Simulation summary

- H-decorated V_P near the In-terminated interface of Al₂O₃ on InP(001), 2.0 Å beneath interface 1 in InP, upper cation-terminated (001) InP–Al₂O₃ interface: HISS (remark: one site in one model; includes a wider rearrangement of the stack; the passivant doesn't stay bonded at the defect; its depth differs with its charge; not checked against measurements) energy cost of removing the bound H as a free atom with EF at mid-gap of InP 1.98 eV
- 4H-SiC, Mo_Si center, 4H polytype, charge 0, spin 1, on the quasi-cubic site of Si, about C3v symmetry, nucleus: Mo with 4 C at 2.02 to 2.07 Å, part of the defect and with the most spin: PBEsol on HSE06 geometries (remark: transition-metal guests' couplings missed their lab check; the orbital term is left out, and may be large) ⁹⁵Mo Fermi contact coupling 37.5 MHz, anisotropic ⁹⁵Mo hyperfine constant b (A∥ = a + 2b) -3.52 MHz
- atomic nitrogen incorporated interstitially just below the (111)-oriented Mo surface, 3 N* per cell, areal density 5.8 nm⁻², weakest-binding one moved to its minimum-energy site 2.15–4.3 Å under the surface, other N* staying adsorbed: r2SCAN+rVV10 on rescaled rev-vdW-DF2 geometries (remark: the same calculation in rev-vdW-DF2 missed its lab check on pure metals) ΔE relative to on-surface N 1.58 eV
- gas-phase dissociation Sn(OH)(iPr-amd) → Sn(OH) + iPr-amd, iPr-amd: N,N'-diisopropylacetamidinato: PBE0-D3(BJ)//ωB97X-D3(BJ) (remark: not checked against measurements) BDE(0 K) 3.50 eV
- single Mo adatom at an A step (with a square microfacet) of fcc Co(111): transition-state theory on RPBE (remark: the same calculation in r2SCAN+rVV10 missed its lab check on barriers; the adatom is metastable, as it's lower once it enters or rearranges the surface; functionals disagree on its spin) intralayer hop rate per path on the terrace, 25 °C 1.2e+07 s⁻¹, intralayer hop rate per path on the terrace, 100 °C 1.5e+08 s⁻¹, intralayer hop rate per path on the terrace, 250 °C 2.6e+09 s⁻¹, intralayer hop rate per path on the terrace, 400 °C 1.3e+10 s⁻¹
- amorphous phase of In-Ga-Zn-O with 5:1:6 cation stoichiometry, H atom (neighbours In at 1.78 Å (which has 4 O); nearest O at 2.45 and 2.47 Å) at an O vacancy with one H 2.7 Å away (charge 0; as H on metal; the missing O was bonded to 2 In and 2 Zn; the metals nearest to the vacant site are In at 2.0 Å, Zn at 2.0 Å, In at 2.2 Å, Zn at 2.7 Å and Ga at 3.6 Å): LAK on r2SCAN geometries (remark: a learned potential made the glass; this form is never the stable one in HSE06) s-orbital spin population in the atom's PAW sphere 0.016 electrons
- gaseous Hf(CF3)(NMe2)3, name: tris(dimethylamido)(trifluoromethyl)hafnium: binary-encounter-Bethe (BEB) theory on Hartree-Fock orbitals with an ωB97M-V threshold (remark: not checked against measurements) electron-impact ionization rate constant (Maxwellian EEDF, Te = 2 eV) 8.5e-16 m³/s, electron-impact ionization rate constant (Maxwellian EEDF, Te = 3 eV) 5.8e-15 m³/s, electron-impact ionization rate constant (Maxwellian EEDF, Te = 5 eV) 3.5e-14 m³/s, electron-impact ionization rate constant (Maxwellian EEDF, Te = 10 eV) 1.9e-13 m³/s
- reaction HCOOH* → HCO* + OH* on Ir(111) precovered with 2.5 Me-amd per nm², 1.61 nm² cell, Me-amd: N,N'-dimethylacetamidinate: harmonic transition-state theory on rev-vdW-DF2 (remark: this method missed its lab check on clean surfaces' barriers) log10 of the rate constant of the forward reaction in s⁻¹ at 200 °C 6.2, log10 of the rate constant of the forward reaction in s⁻¹ at 300 °C 6.9, log10 of the rate constant of the forward reaction in s⁻¹ at 400 °C 7.4, log10 of the reverse rate constant in s⁻¹ at 300 °C, per site at unit coverages 9.6